When Li4MnSi2O7 (space group Cc, monoclinic) is calculated with hybrid DFT (HSE06), the formation energy is -2.5 eV/atom. We ran DFT (r2SCAN) on ZnIn2GeN4 (space group R3m, rhombohedral) and found that its formation energy is 0.0 eV/atom. We ran r²SCAN+rVV10 on La2S5 (space group Immm, orthorhombic) and found that its formation energy is -1.6 eV/atom. When GdIn2O4 (space group R-3m, rhombohedral) is calculated with DFT (r2SCAN), the formation energy is -2.3 eV/atom. When ZrCoNi2P (space group Cmce, orthorhombic) is calculated with r²SCAN+rVV10, the formation energy is -0.7 eV/atom. When WO3(N2O4) (space group P21, monoclinic) is calculated with r²SCAN+rVV10, the formation energy is -1.0 eV/atom. When GeSi2Se6 (space group Fdd2, orthorhombic) is calculated with r²SCAN+rVV10, the formation energy is -0.4 eV/atom. We ran DFT (r2SCAN) on Mg2ZnSeS2 (space group Cmc21, orthorhombic) and found that its formation energy is -1.4 eV/atom.